DFT results

[ωB97M(2) with measured sublimation enthalpies] overall reaction RhH(PF3)4(g) + (9/2)O3(g) → Rh(s) + 4POF3(g) + (9/2)O2(g) + (1/2)H2O(g) (remark: the same calculation in ωB97M-V missed its lab check): change in enthalpy on reaction, ΔH, at 298 K = -19.28 eV
[optB88-vdW//r2SCAN+rVV10] amorphous Al2O3 surface with an OH density of 7.2 nm⁻², reaction [C5H7O2]* + Mo(PhEt)2 → [C5H7O2]Mo(PhEt)* + PhEt (Mo(PhEt)2 = bis(ethylbenzene)molybdenum) at a full inhibitor layer of acetylacetone (enol) (bound by Hacac + OH* → C5H7O2* + H2O; 3.6 per nm²), 1.11 nm² periodic slab model (remark: not checked against measurements; from a constrained structure, not a true saddle; one patch of a glass that a learned potential made; the slab has a lower form; the top may be a constrained point on the way into the layer; the true top may be higher): transition-state energy relative to the separated reactants = 1.27 eV
[optB88-vdW//rev-vdW-DF2] reaction Ir(acac)(CO)2* → Ir(CH3C(O)CHC(CH2)O)(CO)2* + H* on Si-terminated IrSi(011) (axes b < a < c), acac: acetylacetonate (remark: this method puts whole depositions too far uphill; a bond is so stretched that an adsorbate may be little more than its pieces): reaction energy at infinite separation of the adsorbed species = -0.24 eV
[ωB97X-D3(BJ)] gas-phase reaction Si(CH3)2(N(CH3)2)2 + Si(O)(OSiH3)3 → Si(CH2)(CH3)(N(CH3)2)2 + Si(OH)(OSiH3)3, second reactant: a molecular model of a non-bridging oxygen, which is an Si-O radical; surface modeled: silica: distance between the newly bonded O and H atoms in the second product = 0.96 Å, Mayer bond order (MBO) of the newly formed O–H bond in the second product = 0.93, Hirshfeld partial charge on O at the reaction center of the second product = -0.31 e
[optB88-vdW//rev-vdW-DF2] the reaction Ta((CH3)3CN)(N(CH3)2)3* + H* → Ta((CH3)3CN)(N(CH3)2)2* + HN(CH3)2* on N-terminated ε-TaN(10-11) (remark: this method puts whole depositions too far uphill): reaction energy at infinite separation of the adsorbed species = -1.03 eV
[r²SCAN] Os2Al3 (I4/mmm), V_Os-V_Al divacancy (remark: not checked against measurements; uses lower magnetic states in which it wasn't relaxed): pair binding energy (isolated defects minus complex) for Al vacancy and Os vacancy = 0.98 eV
[r2SCAN+rVV10] wurtzite AlN containing 25 at.% scandium relative to total cations, (0001) film under 0% biaxial strain, one quasirandom Al36Sc12N48 supercell, lowest of the unconstrained polarization-reversal paths found, 48 f.u. reversed (remark: not checked against measurements): polarisation switching barrier = 76.8 meV per formula unit
[vdW-DF2] AlMe3 adsorbed on bare Ni(100), adsorbed as the whole molecule, 1.04 per square nanometre (remark: the same calculation in r2SCAN+rVV10 missed its lab check; at best metastable, as a reacted form is lower in r2SCAN+rVV10): E_ads (vs. ½ Al2Me6) = -0.53 eV
[HSE06-D3//r2SCAN+rVV10] MoO2Cl2 on the Ge(100)-(2×1):H surface, one H on every dimer atom, adsorbed as the whole molecule, 0.78 per square nanometre (remark: not checked against measurements; at best metastable, as a reacted form is lower in r2SCAN+rVV10): adsorption energy, defined as E(adsorbate/surface) − E(surface) − E(free adsorbate) = -0.68 eV
[transition-state theory on rev-vdW-DF2//r2SCAN+rVV10] amorphous TiO2 surface with an OH density of 4.1 nm⁻², reaction O-H* + Si(nPr)(OMe)3 → O-Si(nPr)(OMe)2* + MeOH (Si(nPr)(OMe)3 = trimethoxy(propyl)silane), A = 1.46 nm², P = 10 Pa (remark: this method missed its lab check on sticking probabilities; one patch of a glass that a learned potential made; the saddle covers only part of the step; the saddle may be that of another motion; with estimated vibrations): Arrhenius activation energy of the surface reaction starting from the adsorbed state at 250 °C = 0.64 eV, log10 k_fwd (k_fwd in s⁻¹, adsorbed reactant) at 250 °C = 4.6, log10 kr (reverse reaction, kr in s⁻¹) at 250 °C = 12.4, log10 of the reaction probability per impingement at T = 250 °C = -5.6
[rev-vdW-DF2] the reaction H2O* + O* → 2 OH* on Cu(111) (remark: this method missed its lab check; a lower minimum lies just before the saddle; the top lies below the separated reactants or products): activation barrier from reactants adsorbed at infinite separation = -0.06 eV
[r2SCAN+rVV10//rev-vdW-DF2] NH3* → NH2* + H* on Ru(0001) already carrying 5.9 × 10¹⁴ NH/cm², periodic surface cell of 1.02 square nanometres (remark: not checked against measurements; the layer rearranges into a lower form than its reference): reaction energy at infinite separation of the adsorbed species = -0.15 eV